{"formula": "YPtIn₅", "sg": "P4/mmm, no. 123", "xc": "DFT-r2SCAN", "reflectivity (450 nm) [%]": 58, "reflectivity (550 nm) [%]": 63, "reflectivity (633 nm) [%]": 61, "reflectivity (650 nm) [%]": 60}
{"formula": "YNiCu2Ga4", "sg": "R-3m", "xc": "DFT-r2SCAN", "ħω_p [eV]": 5.52, "RMS Fermi velocity [×10⁵ m/s]": 7.05, "product of electrical resistivity ρ and carrier mean free path λ [×10⁻¹⁶ Ω m²]": 11.8, "min. plasma freq. [eV]": 3.87, "highest plasma frequency ωp in any direction [eV]": 6.18, "ρλ product along the best axis [×10⁻¹⁶ Ω m²]": 9.58}
{"formula": "CoMnS₄", "sg": "P2₁/c, no. 14", "xc": "DFT-r2SCAN", "occupation n_3d per Co atom": 7.6, "centroid of the occupied Co 3d PDOS (EF = 0) [eV]": -2.32, "occupation n_3d per Mn atom": 5.3, "centroid of the occupied Mn 3d PDOS (EF = 0) [eV]": -3.40, "occupation n_3p per S atom": 4.5, "centroid of the occupied S 3p PDOS (EF = 0) [eV]": -4.59}
{"formula": "Ce₃TiSb₅", "sg": "P6₃/mcm, no. 193", "xc": "r²SCAN+rVV10", "mean Bader basin volume V_Bader of Ce [Å^3]": 21.8, "mean Bader basin volume V_Bader of Ti [Å^3]": 12.1, "mean Bader basin volume V_Bader of Sb [Å^3]": 32.4}
{"formula": "W₂AlB", "sg": "P6₃/mmc, no. 194", "xc": "DFT-r2SCAN", "elastic shear modulus [GPa]": 123, "Young's modulus (Y) [GPa]": 310, "negative ratio of transverse to axial strain": 0.26, "crystallographic density Dx [g/cm^3]": 12.4, "hydrostatic bulk modulus [GPa]": 218, "elastic anisotropy (universal index)": 0.80}
{"formula": "BaHgIn₃", "sg": "I4mm, no. 107", "xc": "DFT-r2SCAN", "ε2^inter(3 eV)": 13, "ε2^inter(5 eV)": 4.0}
{"formula": "dhcp aluminium", "xc": "DFT-r2SCAN", "g(EF) [per eV per atom]": 0.35}
{"formula": "TlCuPu2S4", "sg": "Cmcm", "xc": "DFT-r2SCAN", "formation enthalpy [eV per atom]": -1.5}